DFT results

| Compound | Space group | Case | Method | Result | experiment |
|---|---|---|---|---|---|
| rhombohedral BaCeO₃ | R-3c | - | r2SCANh | total magnetic moment per atom 0.0 μB/atom | - |
| CsFe2GeAs | I4mm | - | DFT-r2SCAN | bulk modulus B_0 33 GPa | - |
| rhombohedral Ba3 O6 Ru1 Ti1 | R-3c | - | DFT-PBEsol | E_f -2.5 eV atom⁻¹ | - |
| MgCd5Si6P12 | P1 | - | HSEsol | calculated band gap E_g 2.3 eV | - |
| monoclinic Ga1 Rb1 Te2 | C2/c | - | a fit to the RPA's screening (on r2SCAN's bands) | screening wave vector 1.10 Å⁻¹ | - |
| PbSnGe2Te4 | R3m | - | r2SCAN+rVV10 | bulk modulus B_0 36 GPa | - |
| tetragonal C2 Hf3 N1 | I4/mmm | spin-orbit: if heavy | the Boltzmann equation for a metal (r2SCAN, scaled by Ziman's formula, with PBEsol's spin-orbit correction) | Ziman resistivity ρ_e-ph at T = 77 K (r²SCAN plus SOC correction, if any) 1.28 μΩ·cm | - |
| β-Ca₂SiO₄ | P2₁/c | - | DFT-r2SCAN | density 3.33 g cm⁻³; E_hull (compound itself excluded from the hull) 14 meV/atom; cohesive energy (E_coh) 6.20 eV atom⁻¹ | density 3.28 g/cm³ (monoclinic (belite)) |
| (102)-oriented tetragonal B1 Li1 Te2 surface | I-42d | - | DFT-r2SCAN | E_surf 0.3 J/m² | - |
| Ta6Te5 | Cmcm | - | rev-vdW-DF2 | calculated band gap E_g 0.0 eV | - |
| orthorhombic Br1 I2 Li2 Rb1 | Pnma | - | r2SCAN+rVV10 | V/N 34 Å3/atom | - |
| orthorhombic Ba3 Cu2 O5 | Immm | - | r2SCAN+U | density 6.31 g cm⁻³; E_hull (compound itself excluded from the hull) 25 meV/atom | - |